Computed values

| compound | space group | functional | formation energy from the elements [eV atom⁻¹] | experimental value |
|---|---|---|---|---|
| BaIrTeO₆ | No. 149 | DFT (r2SCAN) | -1.59 | - |
| HfMo2Fe9 | R-3m | DFT (r2SCAN) | 0.07 | - |
| Y₄ScIn₅ | No. 123 | DFT (r2SCAN) | -0.58 | - |
| Fe₂NiPd | No. 139 | DFT (r2SCAN) | -0.09 | - |
| MoNi₄Cu₂ | No. 65 | DFT (r2SCAN) | 0.07 | - |
| AgNiF₄ | No. 14 | r²SCAN+U | -1.80 | - |
| PdCr₃S₆ | No. 148 | DFT (r2SCAN) | -0.81 | - |
| Ac₂HfP₂N₆ | No. 166 | DFT (r2SCAN) | -1.46 | - |
| Rb₂KAsF₆ | No. 225 | DFT (r2SCAN) | -2.66 | - |
| Zr₃AuS | No. 63 | DFT (r2SCAN) | -1.02 | - |
| PbOsCl₆ | No. 15 | r²SCAN+rVV10 | -0.98 | - |
| Pd₄InSb₃ | No. 44 | DFT (r2SCAN) | -0.48 | - |
| AgNi2F6 | P-1 | r²SCAN+U | -1.91 | - |
| copper bismuth oxide | No. 139 | DFT (r2SCAN) | -1.05 | - |
| SrCuAu₁₁ | No. 12 | DFT (r2SCAN) | -0.22 | - |
| PdAu3Al | C2/m | DFT (r2SCAN) | -0.32 | - |
| KZnAsSe3 | P21/m | r²SCAN+rVV10 | -0.71 | - |
| RhAu₅Zn₆ | No. 71 | DFT (r2SCAN) | -0.26 | - |
| ZrRh₂Si₂ | No. 139 | DFT (r2SCAN) | -1.05 | - |
| KAgF3 | Pnma | DFT (r2SCAN) | -2.05 | - |
| CuTa2O6 | P-1 | DFT (r2SCAN) | -2.51 | - |
| RhPtB | No. 43 | DFT (r2SCAN) | -0.34 | - |
| Ti₆CoS₂ | No. 189 | DFT (r2SCAN) | -0.85 | - |
| Rb₃CePa₂Te₆ | No. 12 | r²SCAN+rVV10 | -1.30 | - |
| U₃Cu₄Ge₄ | No. 71 | DFT (r2SCAN) | -0.37 | - |
| TmCu2Ge2 | I4/mmm | DFT (r2SCAN) | -0.52 | - |
| gallium arsenide | No. 136 | r²SCAN+rVV10 | -0.35 | GaAs (zincblende, F-43m): formation enthalpy = -74 kJ/mol |
| Na2HoTmS4 | P2/m | DFT (r2SCAN) | -2.15 | - |
| La₃Ni | No. 62 | DFT (r2SCAN) | -0.15 | formation enthalpy = -52.1 kJ/mol |
| Tl₂PbPaBr₈ | No. 10 | r²SCAN+rVV10 | -1.24 | - |
| cubic Laves phase ZrIr₂ | - | DFT (r2SCAN) | -0.74 | - |
| BiCoPa₂O₈ | No. 82 | r²SCAN+U | -2.78 | - |